Simulation summary

[r²SCAN+rVV10 on r²SCAN geometries] Al₃Nb [I4/mmm], cleavage on the (101) plane, D0₂₂, cleaved between planes 0.87 Å apart, Al-terminated on both sides (remark: not checked against measurements; r2SCAN probably overstates the clean faces' magnetism): relaxed W_sep (1×1 cell, total for the two surfaces) = 4.98 J/m2, unrelaxed work of separation (both surfaces combined) = 5.08 J/m2, critical stress σ_c for rigid cleavage, estimated at the r²SCAN peak-stress opening = 29.3 GPa
[r²SCAN+rVV10 on r²SCAN geometries] AlSb [F4̄3m], cleavage on the (111) plane, separated into stepped faces in a 8.73 Å by 8.73 Å, 60° simulation cell (remark: not checked against measurements; the clean faces are a reconstruction, which may need heat to form; may depend on the slab's thickness): relaxed cleavage energy (sum over both faces, most stable structure found in r2SCAN) = 1.752 J/m2
[r²SCAN+rVV10 on r²SCAN geometries] Rh [Fm3̄m], cleavage through a sheet of Zn on Rh sites in the (111) plane, zinc sheet concentration 4.0/nm², equivalent to 1 in every 4 primitive planar cells, neutral supercell, split at an interlayer distance of 2.19 Å (remark: not checked against measurements; r2SCAN probably overstates the clean faces' magnetism): relaxed work of separation W_sep (both surfaces combined) = 5.06 J/m2
[PBEsol on rescaled r²SCAN geometries] NiGa [Pm-3m], cleavage on the (100) plane, cut between atomic planes 1.44 Å apart, with Ga outermost on one side and Ni on the other (remark: not checked against measurements; may be of another magnetic state): relaxed W_sep (1×1 cell, total for the two surfaces) = 4.23 J/m2, unrelaxed work of separation (both surfaces combined) = 4.47 J/m2, critical stress σ_c for rigid cleavage, estimated at the r²SCAN peak-stress opening = 24.3 GPa
[r2SCAN] AuCu [P4/mmm], cleavage on the (110) plane, L10-ordered, one face Cu-terminated and the other Au-terminated, cut across a 1.42 Å interplanar gap (remark: not checked against measurements): relaxed W_sep (1×1 cell, total for the two surfaces) = 2.71 J/m2, unrelaxed work of separation (both surfaces combined) = 2.92 J/m2, ideal cleavage strength (rigid separation) = 17.2 GPa, opening displacement at peak traction = 0.7 Å, unrelaxed work of separation per bond broken = 0.31 eV
[r2SCAN] Ir [Fm3̄m], cleavage through a sheet of Pd on Ir sites in the (111) plane, palladium sheet concentration 3.91/nm², equivalent to 1 in every 4 primitive planar cells, neutral supercell, split at an interlayer distance of 2.22 Å (remark: not checked against measurements): relaxed work of separation W_sep (both surfaces combined) = 4.70 J/m2
[PBEsol on rescaled r²SCAN geometries] RuTi [Pm-3m], cleavage on the (100) plane, cut between atomic planes 1.53 Å apart, with Ti outermost on one side and Ru on the other (remark: not checked against measurements; may be of another magnetic state): relaxed W_sep (1×1 cell, total for the two surfaces) = 6.55 J/m2, unrelaxed work of separation (both surfaces combined) = 7.21 J/m2, critical stress σ_c for rigid cleavage, estimated at the r²SCAN peak-stress opening = 43.0 GPa
[RPBE on rescaled r²SCAN geometries] Si₂V [P6₂22], cleavage on the (0001) plane, C40 crystal, both fracture surfaces (V+Si)-terminated, layer spacing 2.11 Å at the cleavage plane (remark: not checked against measurements; may be of another magnetic state): relaxed W_sep (1×1 cell, total for the two surfaces) = 3.87 J/m2, unrelaxed work of separation (both surfaces combined) = 3.99 J/m2, critical stress σ_c for rigid cleavage, estimated at the r²SCAN peak-stress opening = 35.2 GPa
[r²SCAN+rVV10 on r²SCAN geometries] Ru [P63/mmc], cleavage through a sheet of Ir on Ru sites in the (0001) plane, 3.95 Ir per nm² or 1 per 4 primitive cells of the plane, neutral cell, cut between atomic planes 2.13 Å apart (remark: not checked against measurements): relaxed work of separation W_sep (both surfaces combined) = 6.42 J/m2
[PBEsol on rescaled r²SCAN geometries] ZrAl3 [I4/mmm], cleavage on the (110) plane, D023 structure, a cut that shares one atomic plane's atoms between the two sides, with Al outermost on both sides (remark: not checked against measurements; may be of another magnetic state): relaxed W_sep (1×1 cell, total for the two surfaces) = 3.44 J/m2
[r²SCAN+rVV10 on r²SCAN geometries] Zn [P6₃/mmc], cleavage on the (11-20) plane, for a stepped cleave in a cell measuring 4.52 by 9.84 Å (remark: not checked against measurements; may depend on the slab's thickness): relaxed cleavage energy (sum over both faces, most stable structure found in r2SCAN) = 2.07 J/m2
[PBEsol on rescaled r²SCAN geometries] HfC [Fm-3m], cleavage on the (110) plane, with a stepped cut in a cell of 4.64 × 6.56 Å (remark: not checked against measurements): relaxed cleavage energy (sum over both faces, most stable structure found in r2SCAN) = 6.00 J/m2
[r2SCAN] SiO2 [P42/mnm], cleavage on the (100) plane, rutile-type structure, cut between atomic planes 0.47 Å apart, with O outermost on both sides (remark: not checked against measurements): relaxed W_sep (1×1 cell, total for the two surfaces) = 2.66 J/m2, unrelaxed work of separation (both surfaces combined) = 4.80 J/m2, ideal cleavage strength (rigid separation) = 43.5 GPa, opening displacement at peak traction = 0.45 Å, unrelaxed work of separation per bond broken = 1.67 eV
[r²SCAN+rVV10 on r²SCAN geometries] Si₂Zr [Cmcm], cleavage on the (101) plane, C49-type (c < a < b setting), cleavage splitting one atomic layer between both surfaces, Si termination versus mixed Zr/Si termination (remark: not checked against measurements; may depend on the slab's thickness): relaxed W_sep (1×1 cell, total for the two surfaces) = 3.74 J/m2
[r²SCAN+rVV10 on r²SCAN geometries] BeCu [Pm3̄m], cleavage on the (110) plane, separated between two adjacent mixed Cu–Be layers, originally 1.89 Å apart (remark: not checked against measurements): relaxed W_sep (1×1 cell, total for the two surfaces) = 4.38 J/m2, unrelaxed work of separation (both surfaces combined) = 4.40 J/m2, critical stress σ_c for rigid cleavage, estimated at the r²SCAN peak-stress opening = 29.3 GPa
[HSE06 on r²SCAN geometries] CdSe [F4̄3m], cleavage on the (111) plane, cleaved between atomic layers 2.65 Å apart, one surface Cd-terminated and the other Se-terminated (remark: not checked against measurements; may depend on the slab's thickness): relaxed W_sep (1×1 cell, total for the two surfaces) = 1.959 J/m2